{"formula": "Nb5Ru", "sg": "P4/mmm", "case": "+1.6% uniaxial strain along [100], other dimensions held", "xc": "r2SCAN meta-GGA", "mean NN distance [Å]": 2.819, "shortest Nb–neighbor distance in the first coordination shell [Å]": 2.791, "longest Nb bond length in the first coordination shell [Å]": 3.349}
{"formula": "HfSeH2", "sg": "R3m", "xc": "DFT (PBEsol)", "G_VRH [GPa]": 78.14, "Young's modulus (Voigt–Reuss–Hill average) [GPa]": 191.8, "C11 [GPa]": 248.5, "C12 [GPa]": 68.59, "C13 [GPa]": 40.14, "C33 [GPa]": 261.9}
{"formula": "PbGe4SiN8", "sg": "No. 160", "xc": "r2SCAN meta-GGA", "D_calc [g/cm³]": 7.208, "mean NN distance [Å]": 1.912, "cell length a [Å]": 5.893, "unit-cell parameter c [Å]": 14.66, "average Pb-site bond length (6 nearest neighbors) [Å]": 2.175}
{"formula": "Ga2Al2BN5", "sg": "Imm2", "xc": "r2SCAN meta-GGA", "lowest zone-center optical phonon frequency (negative if imaginary) [cm⁻¹]": 94.28}